Computed values

A neutral interstitial copper atom (Cu_i) in cubic Co4B6O13 (space group I-43m, No. 217) (supercell size: 46 atoms) was studied in DFT (PBEsol) (remark: not the ground state), where its net magnetic moment of the simulation cell (spin only) equals 23 μ_B and its highest spin moment of any atom equals 2.450 μ_B. Within r2SCAN+D3(BJ), a neutral vacant molybdenum site (Va_Mo) in trigonal W3MoS4Se2Te2 (space group P3m1, No. 156) (supercell size: 48 atoms) (remark: doubtful: the moment doesn't fit the electron count, so bands are partly filled on this k-mesh) is found to have a net magnetic moment of the simulation cell (spin only) of 2.895 μ_B and a highest spin moment of any atom of 0.258 μ_B. Magnesium incorporated on the manganese sublattice (Mg_Mn) (site 1 of 2) in rhombohedral BiInMn2O6 (space group R3, No. 146) (site fraction 1/8) was studied in TM, where its net magnetic moment of the simulation cell (spin only) equals 27 μ_B and its highest spin moment of any atom equals 4.056 μ_B. Within DFT (PBEsol), indium incorporated on the lead sublattice (In_Pb) (site 1 of 2) in rhombohedral Pb3SnO6 (space group R-3, No. 148) (dopant: In, 8.33%) (remark: doubtful: the moment doesn't fit the electron count, so bands are partly filled on this k-mesh) is found to have a net magnetic moment of the simulation cell (spin only) of 0.724 μ_B and a highest spin moment of any atom of 0.026 μ_B. Within r2SCAN meta-GGA, a neutral vacant magnesium site (Va_Mg) in tetragonal ordered Mg0.25Zn0.75O (space group I4/mmm, No. 139) (supercell size: 40 atoms) (remark: doubtful) is found to have a net magnetic moment of the simulation cell (spin only) of 0.410 μ_B and a highest spin moment of any atom of 0.044 μ_B. A neutral vacant cadmium site (Va_Cd) in monoclinic CuCdAlS3 (space group Cm, No. 8) (supercell size: 36 atoms) was studied in DFT-LDA (remark: doubtful: the moment doesn't fit the electron count, so bands are partly filled on this k-mesh), where its net magnetic moment of the simulation cell (spin only) equals 0.670 μ_B and its highest spin moment of any atom equals 0.060 μ_B. Vanadium incorporated on the titanium sublattice in rhombohedral SnB2TiO6 (space group R-3, No. 148) (site fraction 1/4) was studied in TM, where its net magnetic moment of the simulation cell (spin only) equals 1 μ_B and its highest spin moment of any atom equals 1.042 μ_B. Within r2SCAN+D3(BJ)-ATM, a neutral vacant sulfur site (Va_S) (site 5 of 5) in trigonal Hf3ZrS5Se3 (space group P3m1, No. 156) (supercell size: 36 atoms) (remark: doubtful: the moment doesn't fit the electron count, so bands are partly filled on this k-mesh) is found to have a net magnetic moment of the simulation cell (spin only) of 1.827 μ_B and a highest spin moment of any atom of 0.263 μ_B. A neutral sulfur-on-bromine antisite (S_Br) in a sheet of ZrSHBr (supercell size: 48 atoms) was studied in r2SCAN+rVV10, where its net magnetic moment of the simulation cell (spin only) equals 1 μ_B and its highest spin moment of any atom equals 0.063 μ_B. Within DD-r2SCANH, a neutral vacant phosphorus site (Va_P) in tetragonal Ba2Ca2PBiO (space group I4mm, No. 107) (supercell size: 35 atoms) (remark: doubtful) is found to have a net magnetic moment of the simulation cell (spin only) of 1 μ_B. Within revTPSS, antimony incorporated on the selenium sublattice (Sb_Se) (site 4 of 7) in trigonal HfSn3SSe7 (space group P3m1, No. 156) (site fraction 1/21) (remark: doubtful: the moment doesn't fit the electron count, so bands are partly filled on this k-mesh) is found to have a net magnetic moment of the simulation cell (spin only) of 0.750 μ_B and a highest spin moment of any atom of 0.114 μ_B. Within DFT (PBEsol), selenium incorporated on the bismuth sublattice (Se_Bi) in monoclinic Ba5Bi2O2 (space group C2/m, No. 12) (site fraction 1/8) (remark: doubtful: the moment doesn't fit the electron count, so bands are partly filled on this k-mesh) is found to have a net magnetic moment of the simulation cell (spin only) of 0.887 μ_B and a highest spin moment of any atom of 0.024 μ_B.